| formula | symmetry | functional | root mean square Fermi velocity [10⁵ m/s] | intraband plasma frequency for a-axis polarisation [eV] | unscreened plasma frequency along b [eV] | plasma frequency ωp along c [eV] |
|---|---|---|---|---|---|---|
| VCoRu3Al3 | R-3m | DFT (r2SCAN) | 4.06 | 3.97 | 3.97 | 3.96 |